Crystal  Space group  System  Functional  Calculated band gap [eV]
δ-Al3Ni2  P-3m1  (0001) surface, 9.8 Å film  DFT (r2SCAN)  0.0